Calculated properties

When HgZnCd<sub>4</sub>Se<sub>5</sub>Te (space group Cm) is calculated with PBEsol, the energy of mixing from Cd4Zn2Se5Te and Cd4Hg2Se5Te in the Cm structure is 4.640 meV/atom.